Simulation summary

formula  case  method  remark  thermochemical onset at 0 K [eV]
the gas-phase ion-pair formation e⁻ + Sr(O2CH) → Sr⁺ + O2CH⁻ + e⁻  -  ωB97M-V//ωB97X-D3(BJ)  not checked against measurements  6.92
dipolar dissociation (DD) channel e⁻ + AuBr2 → Br⁻ + [AuBr]⁺ + e⁻ (gas phase)  -  CCSD(T)//ωB97X-D3(BJ)  not checked against measurements  8.60
dissociative electron attachment to gas-phase SiCl3(NiPr2) yielding SiCl2(NiPr2)⁻ + Cl  -  ωB97M-V//ωB97X-D3(BJ)  not checked against measurements  2.42
dissociative electron attachment to gas-phase SiFClI2 yielding SiFClI⁻ + I  -  ωB97M-V//ωB97X-D3(BJ)  not checked against measurements  -0.03
gas-phase ion-pair formation e⁻ + Fe(CO)4(CNMe) → Fe(CO)3(CNMe)⁻ + CO⁺ + e⁻  CNMe: methyl isocyanide  B2GP-PLYP-D3(BJ)//ωB97X-D3(BJ)  not checked against measurements; the double hybrid and the other functionals disagree; spin-contaminated  16.22
dissociative ionization of gaseous HfCl3(OAc) by electron impact to give HfCl3, rearranged OAc⁺ and 2 outgoing electrons  -  r2SCAN-D4//ωB97X-D3(BJ)  not checked against measurements  13.36
dissociative attachment of an electron to an isolated SiCl2(thf) molecule to give SiCl(thf) and an atomic chlorine anion  thf: tetrahydrofuran  ωB97M-V//ωB97X-D3(BJ)  not checked against measurements  0.97
the gas-phase dissociative ionization e⁻ + CoF(CO) → Co(CO)⁺ + F + 2 e⁻  -  B2GP-PLYP-D3(BJ)//ωB97X-D3(BJ)  not checked against measurements  12.45
dipolar dissociation (DD) channel e⁻ + SiCl(NH2) → Cl⁻ + [Si(NH2)]⁺ + e⁻ (gas phase)  -  r2SCAN-D4//ωB97X-D3(BJ)  not checked against measurements  7.93
electron-induced cleavage of a free Mo(CO)(NO) molecule into neutral Mo(NO), the CO⁺ fragment ion and 2 outgoing electrons  -  B2GP-PLYP-D3(BJ)//ωB97X-D3(BJ)  not checked against measurements; a ground state's spin is unsure; spin-contaminated  15.38
the gas-phase dissociative electron attachment e⁻ + C3H6 → CH3CCH2⁻ + H  parent molecule: propene  CCSD(T)//ωB97X-D3(BJ)  not checked against measurements  3.91
the gas-phase dissociative ionization e⁻ + CF3CF=CH2 → CF3 + CH2=CF⁺ + 2 e⁻  parent molecule: 2,3,3,3-tetrafluoropropene  CCSD(T)//ωB97X-D3(BJ)  -  13.43
the gas-phase ion-pair formation e⁻ + n-C5H12 → nPr⁺ (rearranged) + C2H5⁻ + e⁻  parent molecule: pentane  B2GP-PLYP-D3(BJ)//ωB97X-D3(BJ)  not checked against measurements  11.13
gas-phase EI fragmentation pathway POF2 + e⁻ → PF2 + O⁺ + 2e⁻  -  B2GP-PLYP-D3(BJ)//ωB97X-D3(BJ)  not checked against measurements  18.70
the gas-phase dissociative ionization e⁻ + OsI4 → OsI3⁺ + I + 2 e⁻  -  B2GP-PLYP-D3(BJ)//ωB97X-D3(BJ)  not checked against measurements  10.29
the gas-phase dissociative electron attachment e⁻ + Ni(PH3) → Ni⁻ + PH3  -  B2GP-PLYP-D3(BJ)//ωB97X-D3(BJ)  not checked against measurements; the double hybrid and the other functionals disagree  1.04
reaction TiF2Cl(g) + e⁻ → TiFCl⁺(g) + F(g) + 2e⁻  -  ωB97M-V//ωB97X-D3(BJ)  not checked against measurements  14.15
gas-phase dissociative ionization e⁻ + OtBu → tBu + O⁺ + 2 e⁻  parent molecule: tert-butoxyl radical  B2GP-PLYP-D3(BJ)//ωB97X-D3(BJ)  not checked against measurements  17.44
gas-phase ion-pair formation e⁻ + SiEtF → SiEt⁺ + F⁻ + e⁻  -  r2SCAN-D4//ωB97X-D3(BJ)  not checked against measurements  9.77
gas-phase dissociative ionization e⁻ + AlMe3(NHMe2) → AlMe3⁺ + HNMe2 + 2 e⁻  -  B2GP-PLYP-D3(BJ)//ωB97X-D3(BJ)  not checked against measurements  10.03
gas-phase dissociative ionization e⁻ + Hf(NMe2)3(NEtMe) → Hf(NMe2)3 + NEtMe⁺ (rearranged) + 2 e⁻  -  B2GP-PLYP-D3(BJ)//ωB97X-D3(BJ)  not checked against measurements  9.38
gas-phase dissociative electron attachment e⁻ + Ir(allyl)(CO) → Ir(allyl)⁻ + CO  -  CCSD(T)//ωB97X-D3(BJ)  not checked against measurements  1.65
fragmentation of gaseous Ir(N2) into Ir⁻ and N2 upon electron attachment  -  ωB97M-V//ωB97X-D3(BJ)  not checked against measurements  -0.58
dissociative electron attachment to gas-phase CHFBrI yielding CHBrI⁻ + F  -  B2GP-PLYP-D3(BJ)//ωB97X-D3(BJ)  not checked against measurements  2.70
the gas-phase dissociative electron attachment e⁻ + AlCl2(OCH2CF3) → AlCl(OCH2CF3)⁻ + Cl  -  ωB97M-V//ωB97X-D3(BJ)  not checked against measurements  2.76
the gas-phase dissociative ionization e⁻ + NbF2 → NbF⁺ + F + 2 e⁻  -  ωB97M-V//ωB97X-D3(BJ)  not checked against measurements  13.79
the gas-phase ion-pair formation e⁻ + GeHCl → GeCl⁺ + H⁻ + e⁻  -  r2SCAN-D4//ωB97X-D3(BJ)  not checked against measurements  9.51
gas-phase dissociative electron attachment e⁻ + HfCp2(OMe) → HfCp(OMe) + Cp⁻  -  r2SCAN-D4//ωB97X-D3(BJ)  not checked against measurements  2.68
gas-phase ion-pair formation e⁻ + SiCp → Si⁺ + Cp⁻ + e⁻  -  ωB97M-V//ωB97X-D3(BJ)  not checked against measurements  9.19
gas-phase dissociative ionization e⁻ + ZrCl3(StBu) → ZrCl2(StBu) + Cl⁺ + 2 e⁻  -  ωB97M-V//ωB97X-D3(BJ)  not checked against measurements  17.94
gas-phase ion-pair process e⁻ + WF5(SH) → WF5⁺ + SH⁻ + e⁻  -  r2SCAN-D4//ωB97X-D3(BJ)  not checked against measurements  9.16
gas-phase dissociative ionization e⁻ + MoO2(NMe2) → MoO2 + NMe2⁺ + 2 e⁻  -  CCSD(T)//ωB97X-D3(BJ)  not checked against measurements; some of this molecule's thresholds have a large triples correction; a ground state's spin is unsure; the ion is taken intact, though it has a lower isomer  12.97